formula  symmetry  method  remark  result
ordered Zr0.2Ti0.8Fe  P4/mmm, No. 123  DFT (r2SCAN)  -  reflectance (λ = 450 nm) 48 %; reflectance (λ = 550 nm) 49 %; reflectance (λ = 633 nm) 50 %; reflectance (λ = 650 nm) 50 %
C12H13N5O2  P-1  hybrid DFT (HSE06)  -  calculated VBM–CBM gap 2.76 eV
EuAmV2O8  I-4m2  DFT (r2SCAN)  -  local magnetic moment on Eu 6.11 Bohr magnetons; local magnetic moment on Am 5.27 Bohr magnetons
C22H36MnN6O12  P-1, No. 2  hybrid DFT (HSE06)  -  calculated VBM–CBM gap 3.37 eV
CoFeLaC2  I-4m2, No. 119  DFT (r2SCAN)  metallic, and in good metals electrons carry most of the heat  electron thermal conductivity ke at 300 K (WF law) 40 W/(m·K); bulk-to-shear modulus ratio 1.82; speed of sound (longitudinal) 6.42 km/s; transverse wave speed cT 3.62 km/s; average speed of sound 4.02 km/s; Debye temperature θD 521 K; κph,min 1.4 W/(m·K)
Y3C2Bi  P63/mmc, No. 194  DFT (r2SCAN)  -  Vzz at the C nucleus 0.30 ×10²¹ V/m²; C-site field-gradient asymmetry parameter 0.00; Vzz at the Bi nucleus -110 ×10²¹ V/m²; Bi-site field-gradient asymmetry parameter 0.00; abs(CQ) for Bi 1125 MHz; frequency of the uppermost Bi NQR line 188 MHz
C6H10Cl4CuN8  P21/c, No. 14  r2SCAN+rVV10  -  local magnetic moment on Cu 0.62 Bohr magnetons
Pu2CeRb3S6  C2/m, No. 12  r2SCAN+rVV10  -  magnetic moment per atom 0.92 μB per atom
Cu2KSe2  I4/mmm, No. 139  DFT (r2SCAN)  metallic, and in good metals electrons carry most of the heat  electron thermal conductivity ke at 300 K (WF law) 16 W/(m·K); bulk-to-shear modulus ratio 2.39; speed of sound (longitudinal) 3.43 km/s; transverse wave speed cT 1.78 km/s; average speed of sound 1.99 km/s; Debye temperature θD 213 K; κph,min 0.50 W/(m·K)
ZrMoSi  Pmmn  DFT (r2SCAN)  -  mean Zr Bader volume 15.2 Å^3; mean Mo Bader volume 16.1 Å^3; mean Si Bader volume 19.9 Å^3
VHf2Te4  C2/m, No. 12  r2SCAN+rVV10  -  elastic stiffness constant C44 52.6 GPa; elastic stiffness constant C55 40.6 GPa; elastic stiffness constant C66 40.7 GPa; elastic stiffness constant C15 -16.8 GPa; elastic stiffness constant C25 8.7 GPa; elastic stiffness constant C35 11.2 GPa
C12H15Cl2NO4  P-1  DFT (r2SCAN)  -  r2SCAN band gap before spin-orbit correction 3.97 eV